{"formula": "MgBe₃Se₄", "sg": "P-43m", "case": "(100) face", "xc": "r2SCAN+rVV10", "surface formation energy [J/m²]": 0.81}
{"formula": "Ag₂CdSiTe₃S", "sg": "Cm", "case": "(11-2) face", "xc": "r2SCAN+rVV10", "surface formation energy [J/m²]": 0.42}
{"formula": "La₂In₂BiSb₃", "sg": "Pm", "case": "(11-2) face", "xc": "r2SCAN+rVV10", "surface formation energy [J/m²]": 0.73}
{"formula": "Sc4Hf2Tc3Al3", "sg": "P4/mmm", "case": "(001) surface", "xc": "r2SCAN", "surface formation energy [J/m²]": 1.41}
{"formula": "CuAlGeSiAs₄", "sg": "I-4", "case": "(001) face", "xc": "r2SCAN", "remark": "may be polar", "surface formation energy [J/m²]": 0.93}
{"formula": "Sr3LaTi4N8", "sg": "Cmm2", "case": "(001) surface", "xc": "r2SCAN", "surface formation energy [J/m²]": 0.84}
{"formula": "ZnPtTeO₆", "sg": "P4₂nm", "case": "(210) face", "xc": "r2SCAN", "remark": "may be polar", "surface formation energy [J/m²]": 1.48}
{"formula": "Rb4Pt3S5", "sg": "R3c", "case": "(11-20) surface", "xc": "r2SCAN", "surface formation energy [J/m²]": 0.69}
{"formula": "stannic sulfide (SnS₂)", "sg": "Fd-3m", "case": "(210) face", "xc": "r2SCAN+rVV10", "surface formation energy [J/m²]": 0.53}
{"formula": "HgZn₂SbI₃", "sg": "Pmm2", "case": "(101) face", "xc": "r2SCAN+rVV10", "remark": "perhaps lowered by a distortion", "surface formation energy [J/m²]": 0.22}
{"formula": "HfTi₂O₆", "sg": "I4₁/amd", "case": "(101) face", "xc": "r2SCAN+rVV10", "surface formation energy [J/m²]": 0.98}
{"formula": "Ba₄Al₆WO₁₆", "sg": "I-4m2", "case": "(211) face", "xc": "r2SCAN", "surface formation energy [J/m²]": 1.13}
{"formula": "HfTiO4", "sg": "P2/c", "case": "(120) surface", "xc": "r2SCAN", "surface formation energy [J/m²]": 1.37}
{"formula": "BaPd₅Sb₄", "sg": "I-4", "case": "(110) face", "xc": "r2SCAN", "surface formation energy [J/m²]": 0.60}
{"formula": "Na₂Ga₃N₃H₂", "sg": "R3m", "case": "(01-15) face", "xc": "r2SCAN", "remark": "may be polar", "surface formation energy [J/m²]": 1.27}
{"formula": "Mo₂CrHg₃B₆P₁₂", "sg": "P-62m", "case": "(0001) face, without spin polarization", "xc": "r2SCAN", "surface formation energy [J/m²]": 1.40}